First-principles data

r2SCAN+rVV10 gives hexagonal TiTa4Se6S2 (P63/mmc, #194) an energy of formation of -1.13 eV per atom.